First-principles data

crystal	symmetry	method	separation of the closest pair of atoms [Å]
Ni6CoFe3	P21/m	r2SCAN	2.432